orthorhombic B2CaIrRu2 (space group Cmmm) by r2SCAN meta-GGA -> cell volume per atom 13.2 Å3/atom
rhombohedral SnTeTm2 (space group R-3m) by r²SCAN+rVV10 -> cell volume per atom 28.6 Å3/atom